## melt-quenched amorphous Co0.63Nb0.13B0.24
r²SCAN results
remark: a learned potential made the glass
ρ: 8.297 g/cm^3
avg. bond length: 2.442 Å
formation energy per atom: -0.0501 eV/atom

## glassy aluminum silicon magnesium zirconium oxynitride (Si/(Al+Si+Mg+Zr) = 0.31, Mg/(Al+Si+Mg+Zr) = 0.17, Zr/(Al+Si+Mg+Zr) = 0.16, N/(N+O) = 0.5)
r²SCAN+rVV10 results
remark: a learned potential made the glass
ρ: 3.449 g/cm^3
tensile modulus: 162 GPa
mean cation coordination number: 4.51
avg. bond length: 1.914 Å
formation energy per atom: -2.19 eV/atom